Calculated properties

formula  symmetry  case  method  remark  result
the reaction N2O* → N2* + O* on Ru(0001) precovered with 9.8 CO per nm²  -  1.02 nm² cell  RPBE//rev-vdW-DF2  the reactant is unbound in this method, so this means little  activation energy from the adsorbed reactant 0.99 eV
elementary step Hf(NH)Cl₃* → Hf(NH)Cl₂* + Cl* at the Hf/N-terminated (100) surface of HfN  -  -  r²SCAN+rVV10//rev-vdW-DF2  the same calculation in rev-vdW-DF2 missed its lab check  activation energy from the adsorbed reactant 0.96 eV
gaseous Cu(nacnac)(PF3)  -  name: (N,N'-dimethyl-2,4-pentanediiminato)(trifluorophosphine)copper  ωB97M-V//ωB97X-D3(BJ)  -  P 3p AO contribution to the excess-electron MO (optimized anion) 63 %; F 2p AO contribution to the excess-electron MO (optimized anion) 20 %; Cu 3d AO contribution to the excess-electron MO (optimized anion) 6 %; r_rms (added-electron orbital, anion at its optimized geometry) 1.8 Å
amorphous In-Ga-Zn oxide (In:Ga:Zn = 1:4:1)  -  O atom (bonded to 1 In and 2 Ga; 2.76 Å from the defect) at an O vacancy (charge 0; the missing O was bonded to 1 In and 2 Ga; nearest metals Ga at 1.3 Å, In at 1.9 Å, Ga at 2.0 Å, Zn at 3.3 Å and Ga at 3.4 Å)  LAK on r²SCAN geometries  such values missed their lab check; a learned potential made the glass  NQCC C_Q for ¹⁷O 4.78 MHz
amorphous SiO₂ surface carrying 4.1 × 10¹⁴ OH/cm²  -  band of the wag of CH2 bonded to two C (one mode per cell) at the reacting site before the step O-H* + O-Si(nPr)Cl2* → (O)2Si(nPr)Cl* + HCl (earlier: Si(nPr)Cl3 binds at O-H and loses Cl as HCl), simulation cell of 1.5 nm²  r²SCAN+rVV10  not checked against measurements; one small patch, and a learned potential made the glass  infrared intensity per cell for polarization perpendicular to the surface 0.2 km/mol
Si dangling bond (backed by two C and one N) with P substituted for the Si, near the interface of nitrided SiO₂ on 4H-SiC(112̄0)  -  0.7 Å into the 4H-SiC from interface 2  TASK  one site in one model; the same calculation in HSE06 missed its lab check  (+1/0) charge transition level above the VBM of 4H-SiC 0.28 eV
vacuum-separated Hf₀.₅Zr₀.₅O₂ (211) slab containing 5 cation planes and constructed from the antipolar orthorhombic structure (space group Pbca)  -  bare slab biaxially strained by +1.5%, Hf and Zr on alternating cation planes, indices based on a 10.0 × 5.2 × 5.1 Å unit cell  r²SCAN+rVV10  this method missed its lab check; it may have no barrier to the lower form; only metastable  interlayer relaxation between cation layers 1 and 2 relative to the bulk (numbered from the surface with the higher vacuum level) 0.2 %; interlayer relaxation between cation layers 2 and 3 relative to the bulk (numbered from the surface with the higher vacuum level) 0.1 %; interlayer relaxation between cation layers 3 and 4 relative to the bulk (numbered from the surface with the higher vacuum level) 0.1 %; interlayer relaxation between cation layers 4 and 5 relative to the bulk (numbered from the surface with the higher vacuum level) 0.3 %
heavily doped GaP (F-43m) with 3.12% substitution of Ga by Si ([Si] = 7.7×10²⁰ cm⁻³)  -  periodically repeated neutral dopants, lattice constants fixed at the undoped r2SCAN values, no SOC  LAK on r²SCAN geometries  not checked against measurements  doping-induced valence band edge shift (aligned at the host cores) -0.057 eV; band-unfolding weight of the VBM state 98 %; VBM weight on Si 0.3 %; ΔE_CBM (doped minus undoped, host cores aligned) -0.115 eV; unfolded spectral weight of the conduction band minimum 88 %; Si character of the CBM 5.3 %
diffusion of the pair of substitutional Cl and a vacancy on Al sites along the Σ3 (111)[1-10] symmetric tilt grain boundary in CsCl-type RhAl  -  -  RPBE  not checked against measurements  migration energy along [11̄0] 1.67 eV; migration energy along [112̄] 1.67 eV; migration barrier along the easiest direction, referenced to bulk -0.32 eV; migration barrier in the easiest direction minus the bulk's, plus the segregation energy -1.95 eV
Co_5 cluster on the clean α-MoO₃(010) surface  -  best structure from the search, no reaction with the substrate  r²SCAN+rVV10  this method missed its lab check; an atom lies within the surface; the flat form isn't level  cluster binding energy per atom with respect to atoms in vacuum (> 0 if bound) 3.89 eV; fragmentation energy into adsorbed clusters of 3 and 2 atoms -0.15 eV
wurtzite AlN  P63mc  C on N's site next to a vacancy of Al, net spin 0 μB at charge -2 and 1 μB at charge -3, in a metastable form at charge -2  DD-r²SCAN  a lower electronic state was found; the pair isn't bound at some charges; such values missed their lab check  reorganization energy in charge state -2, from the optimized geometry of charge state -3 0.67 eV; Huang–Rhys factor in charge state -2, starting from the geometry of charge state -3 12; ħΩ (charge -2, -2/-3 configuration coordinate) 48 meV; reorganization energy in charge state -3, from the optimized geometry of charge state -2 0.70 eV; Huang–Rhys factor in charge state -3, starting from the geometry of charge state -2 12; ħΩ (charge -3, -2/-3 configuration coordinate) 49 meV
tetragonal BaTiO₃  P4mm  Ba-site Sc  DD-RSH-CAM  the perfect host is probably unstable at 0 K; this method missed its lab check on levels  FWHM at room temperature of the luminescence from hole capture by a centre of charge 0 0.76 eV